Simulation summary

1. Be₂SiP₂S (space group I4̄m2, #119): r2SCAN density 2.43 g/cm³, energy above competing phases 24 meV/atom, cohesive energy 4.35 eV/atom
2. IrRhB₂ (space group P6̄m2, #187): r2SCAN density 12.78 g/cm³, energy above competing phases 6 meV/atom, cohesive energy 6.58 eV/atom, states at Fermi level 0.13 per eV per atom
3. ordered GeSe₀.₈₇₅S₀.₁₂₅ (space group P1̄, #2): r2SCAN+rVV10 density 5.18 g/cm³, energy above competing phases 30 meV/atom, cohesive energy 3.62 eV/atom
4. Sc₆Sb₂TeI₆ (space group P3̄m1, #164): r2SCAN density 4.90 g/cm³, energy above competing phases 4 meV/atom, cohesive energy 3.90 eV/atom, states at Fermi level 0.45 per eV per atom